Computed values

r2SCAN gives MgPtAl2 (Cmcm) an ε″ (interband, 3 eV) of 13 and an ε″ (interband, 5 eV) of 5.8.

r2SCAN gives monoclinic Ce2TaMoN6 (P2_1/c, no. 14) an ε″ (interband, 3 eV) of 11 and an ε″ (interband, 5 eV) of 8.4.

r2SCAN predicts that orthorhombic BaAu5In2 (Immm, no. 71) has an ε″ (interband, 0.5 eV) of 68, an ε″ (interband, 0.75 eV) of 49, an ε″ (interband, 1 eV) of 28, an ε″ (interband, 1.25 eV) of 25, an ε″ (interband, 1.5 eV) of 23 and an ε″ (interband, 2 eV) of 20.

r2SCAN gives CaPtGe (Pnma) an ε″ (interband, 0.5 eV) of 65, an ε″ (interband, 0.75 eV) of 42, an ε″ (interband, 1 eV) of 28, an ε″ (interband, 1.25 eV) of 21, an ε″ (interband, 1.5 eV) of 16 and an ε″ (interband, 2 eV) of 9.8.

r2SCAN gives hexagonal Tm5Ge3C (P6_3/mcm, no. 193) an ε″ (interband, 3 eV) of 11 and an ε″ (interband, 5 eV) of 8.2.

r²SCAN+rVV10 gives rhombohedral CaNi (R-3m, no. 166) an ε″ (interband, 3 eV) of 9.3 and an ε″ (interband, 5 eV) of 2.6.

r2SCAN predicts that orthorhombic TaNb14Ir (Cmmm, no. 65) has an ε″ (interband, 0.5 eV) of 98, an ε″ (interband, 0.75 eV) of 40, an ε″ (interband, 1 eV) of 29, an ε″ (interband, 1.25 eV) of 30, an ε″ (interband, 1.5 eV) of 27 and an ε″ (interband, 2 eV) of 24.

r2SCAN gives V10Si6B (P-31m) an ε″ (interband, 0.5 eV) of 82, an ε″ (interband, 0.75 eV) of 58, an ε″ (interband, 1 eV) of 36, an ε″ (interband, 1.25 eV) of 34, an ε″ (interband, 1.5 eV) of 29 and an ε″ (interband, 2 eV) of 21.